First-principles data

Crystal  Space group  System  Theory  Theoretical widest gap near the Fermi level [eV]  Theoretical gap between filled and empty levels [eV]
CsGeBiBr6  P312  Se substituting for Br, 1 in 18  LDA  1.909  0.274